DFT results

When AgSc6Te2 in #62 is calculated with DFT (r2SCAN), the shear modulus is 39.4 GPa, the Young's modulus is 99.8 GPa, the Poisson ratio is 0.27, the density is 4.95 g/cm³, the hydrostatic bulk modulus is 71.2 GPa and the universal anisotropy index is 0.25.
We ran DFT (r2SCAN) on MnZr2S4 in Cm and found that its shear modulus is 25.3 GPa, its Young's modulus is 66.6 GPa, its Poisson ratio is 0.31, its density is 4.16 g/cm³, its hydrostatic bulk modulus is 58.3 GPa and its universal anisotropy index is 2.0.